{"compound": "the gas-phase dissociative ionization e⁻ + AlCl2(NHtBu) → AlCl(NHtBu)⁺ (rearranged) + Cl + 2 e⁻", "method": "B2GP-PLYP-D3(BJ)//ωB97X-D3(BJ)", "remark": "not checked against measurements", "thermochemical threshold Eth(0 K) [eV]": 11.59}
{"compound": "amorphous In-Ga-Zn-O (In:Ga:Zn = 2:3:1)", "system": "O atom (bonded to 4 In; 2.33 Å from the defect) at an O vacancy holding two H (charge 0; as two H on metals; the missing O was bonded to 2 In, 1 Ga and 1 Zn; nearest metals In at 1.8 Å, Ga at 2.1 Å, Zn at 2.4 Å, In at 2.4 Å and In at 3.4 Å)", "method": "HSE06 on r²SCAN geometries", "remark": "such values missed their lab check; a learned potential made the glass", "C_Q(¹⁷O) [MHz]": 4.17}
{"compound": "adsorbed layer of CH on Al-terminated Al3Ti(110)", "system": "surface cell area 1.4 nm²", "method": "optB88-vdW//rev-vdW-DF2", "remark": "not checked against measurements; the surface itself rearranges; at best metastable in rev-vdW-DF2; may be far too high, as forms that rebuild the surface were set aside", "adlayer formation energy per adsorbate at 9.3/nm², with gaseous CH4 and H2 as reference states [eV]": 1.46}
{"compound": "4H-SiC", "space_group": "P63mc, No. 186", "system": "rhenium dopant on a silicon site, Wyckoff 2b site, 4-fold coordinated by C, mean neighbour distance 1.89 Å", "method": "hybrid DFT (HSE06)", "luminescence band width at 300 K for capture of a hole by the defect with charge 0 [eV]": 0.37}